{"compound": "ZrNCl", "system": "sheet, +1.5% uniaxial strain in its plane, at right angles to a shortest lattice vector", "method": "GGA-PBEsol", "E_vac − E_CBM [eV]": 4.78}
{"compound": "GeSi2", "space_group": "Imma", "system": "at 1.5 GPa", "method": "Tersoff (force field)", "lowest ω_opt(Γ) (< 0 if imaginary) [cm-1]": 159.7}
{"compound": "Al-Ta-Co compound AlTaCo6", "space_group": "P4/mmm", "method": "LDA", "E_form [eV atom⁻¹]": -0.29}
{"compound": "manganese iron silicide MnFe2Si", "space_group": "R-3m", "system": "(11-20) in-plane biaxial strain of +1.5%, no out-of-plane cell relaxation", "method": "MACE-MPA-0 (machine-learned potential)", "ΔE vs. the undeformed cell [meV/atom]": 6.683, "average in-plane stress (tensile positive) [GPa]": 6.331}
{"compound": "Ti-Co-Hg compound TiCo2Hg", "space_group": "Fm-3m", "method": "PET-OMat-S (machine-learned potential)", "speed of sound (longitudinal, polycrystalline) [km/s]": 4.390, "polycrystalline transverse sound velocity [km/s]": 1.939, "elastic Debye temperature θ_D [K]": 270.4}
{"compound": "rubidium chromium sulfide Rb4CrS4", "space_group": "P-43m", "method": "PET-OMat-S (machine-learned potential)", "lowest ω_opt(Γ) (< 0 if imaginary) [cm-1]": 27.72}
{"compound": "Ga5AlP6", "space_group": "P3m1", "method": "r2SCAN+rVV10", "remark": "doubtful: it includes the strain energy of another functional's geometry", "E_form [eV atom⁻¹]": -0.54}
{"compound": "calcium zinc oxide CaZn2O3", "space_group": "R3", "system": "pressurized to 5 GPa", "method": "GGA-PBEsol", "remark": "doubtful", "directionally averaged hole effective mass (harmonic mean) [m_e]": 3.691}
{"compound": "S3 Se1 Sn1 V1", "space_group": "P2_1/m", "system": "-1.5% [001] uniaxial strain", "method": "PBE+D3(BJ)", "net magnetic moment μ [μ_B/atom]": 0.14}
{"compound": "palladium nickel silicide PdNiSi", "space_group": "F-43m", "method": "LDA", "mass density [g/cm³]": 7.800, "⟨d_NN⟩ [Å]": 2.373, "lattice parameter a [Å]": 5.479, "mean bond length between the Pd site and its 4 nearest neighbours [Å]": 2.373}
{"compound": "PdPtSeTe", "space_group": "Pmm2", "method": "LDA", "calculated band gap E_g [eV]": 0.00}
{"compound": "Sn5Si7", "space_group": "P3m1", "method": "GGA-PBE", "E_form [eV atom⁻¹]": 0.17}